Computed values

HSE06 predicts that monoclinic W₅Ta in #12 (remark: without LO-TO splitting) has a highest phonon wavenumber at q = 0 (without LO–TO splitting) of 230 1/cm.

SCAN predicts that VB4 in Immm (on the lattice of NbB4) has a calculated bandgap of 0.00 eV.

BEEF-vdW predicts that HfWN in P4/nmm (remark: without LO-TO splitting) has a highest phonon wavenumber at q = 0 (without LO–TO splitting) of 568 1/cm.

PET-OMat-S (machine-learned potential) gives tetragonal PdFeAs in #129 an atomic volume of 14.2 Å³ per atom.